According to PBEsol+SOC, Y4IrSi7 (Cmcm) (far pair) (remark: doubtful) has a density of states within about 0.4 eV of the Fermi energy of 0.358 states/eV per atom.
At the HSE06 level, PdBr2 (P42/mnm) shows a density of states within about 0.4 eV of the Fermi energy of 0.330 states/eV per atom.